Calculated properties

| crystal | space group | case | functional | remark | surface energy σ [J/m²] |
|---|---|---|---|---|---|
| tetragonal CaPb | P4/mmm | (101) slab, 11.2 Å thick layer | DFT-r2SCAN | - | 0.6 |
| hexagonal V4ZnC2S | P-6m2 | (11-20) slab, 6.0 Å thick layer | N12 | doubtful: it includes the strain energy of another functional's geometry | 2.5 |
| Rh5NiIn6 | P2/m | (001) surface, 20.5 Å film | DFT-r2SCAN | - | 1.1 |
| tetragonal VW2GeSi5 | I4mm | (110) slab, 4.5 Å thick layer | rMS-RPBEl | doubtful: it includes the strain energy of another functional's geometry | 2.2 |